Task: estimate the DD-RSH-CAM result for a Si substitutional on In (Si_{In}) in InAlP2 in P-4m2 (remark: this charge state isn't settled).
Answer: shortest Si–P bond length, q = +1 2.30 Å, distance of the Si atom from the lattice site, charge +1 0.03 Å, shortest Si–P bond length, q = 0 2.30 Å and distance of the Si atom from the lattice site, charge 0 0.01 Å